First-principles data

PBEsol+DMFT gives the (010) surface of Co4Ni in Immm (5.2 Å film) a largest lasting moment of a d shell in the paramagnet of 1.386 μB, a largest instantaneous moment of a d shell of 1.793 μB and a mass enhancement of the quasiparticles of 3.571. N12 gives the ordered Ga$_{0.5}$Al$_{0.5}$Bi (11$\bar{2}$0) surface in R3m (11.2 Å thick film) (remark: doubtful: it includes the strain energy of another functional's geometry) a surface energy of 0.35 J/m2. PBEsol gives the LuAP perovskite (001) surface (5.1 Å thick film) an ionization energy of 5.82 eV. HSE06 gives an ultrathin sheet of hafnium molybdenum tin selenide (HfMoSn$_{2}$Se$_{8}$) in C2/m (2-layer-thick film) (remark: not the ground state) a calculated band gap of 0.00 eV.